Computed values

We ran r2SCAN on r2SCAN+rVV10 geometries on a C atom (bonded to H and 2 C, and to Ir of the surface) of intact adsorbed acetylacetone (enol) on Ir(111) with one fcc-bound O atom per four top-layer Ir atoms (2×2 periodicity) (θ = 0.98 nm⁻²) (remark: a bond of the surface opens) and found that its ground-state QTAIM charge of C is -0.12 e, its final-state Bader charge of C, including the core-hole charge is -1.03 e and its Bader electrons gained by the adsorbate upon core-hole creation (overestimates the charge transfer) is 0.72. We ran r2SCAN on r2SCAN+rVV10 geometries on a C atom (bonded to 2 H, N and C; C-N 1.45 Å, C-C 1.53 Å) of intact adsorbed Hf(NEtMe)4 on Ru(0001) (clean surface) (θ = 0.63 nm⁻²) (remark: the hole is probably overscreened in this small cell; a charge-transfer final state, so the main line may lie higher) and found that its final-state Bader charge of C, including the core-hole charge is -0.70 e and its Bader electrons gained by the adsorbate upon core-hole creation (overestimates the charge transfer) is 0.63. When a C atom (in C2H5Cl2HfO2; bonded to 2 H, O and C; one of 2 alike) of the adsorbed product of the step O-HfCl3* + glycol → O-HfCl2(OCH2CH2OH)* + HCl (earlier: HfCl4 binds at O-H and loses Cl as HCl) on α-cristobalite SiO2(101) surface with 4.9 single silanol groups per nm² (θ = 0.61 nm⁻²) is calculated with r2SCAN on r2SCAN+rVV10 geometries (remark: the product may have lower forms), the ground-state QTAIM charge of C is 0.55 e, the final-state Bader charge of C, including the core-hole charge is -0.56 e, the Bader electrons gained by the adsorbate upon core-hole creation (overestimates the charge transfer) is 0.10 and the range (max − min) of C 1s shifts over like atoms in the initial-state approximation is 0.34 eV. We ran r2SCAN on r2SCAN+rVV10 geometries on a C atom (in C3H5O2; bonded to 2 O and C) of reacted EtCOOH (split into C3H5O2 (on Hf) and H (on O)) on hydroxylated monoclinic HfO2(-111), with 2.3 terminal OH and 2.3 bridging OH per nm² (coverage 0.76 per nm²) (remark: other products may be lower; less sure, as electrons probably drifted into a level that the hole pulls down) and found that its final-state Bader charge of C, including the core-hole charge is 0.48 e and its Bader electrons gained by the adsorbate upon core-hole creation (overestimates the charge transfer) is 0.27.